Computed values

Task: estimate the rev-vdW-DF2 result for SnZrHfS$_2$Se$_4$ in Cm (remark: doubtful: the gap is so narrow that the bands may be inverted).
Answer: mean electron effective mass 0.42 m_e

Q: What does BLYP give for RbKMn2Cl6 in Cmmm?
A: The mean electron effective mass is 1.64 m_e.

Task: estimate the r²SCAN result for In$_3$AlSc$_4$Y$_2$N$_{10}$ in C2.
Answer: mean electron effective mass 0.61 m_e

Task: estimate the LAK result for Sr2SO5 in C2.
Answer: mean electron effective mass 1.36 m_e